Computed values

## monoclinic zirconia [P21/c], zinc on the zirconium site, charge -1, spin 1/2, about C1 symmetry, nucleus: Zr with 7 O at 2.02 to 2.33 Å, 4.67 Å from the atom with the most spin
PBEsol on HSE06 geometries results
remark: this charge is never the stable one; the isotropic part lacks core polarization
axial hyperfine parameter b of ⁹¹Zr (defined by A∥ = a + 2b): -1.79 MHz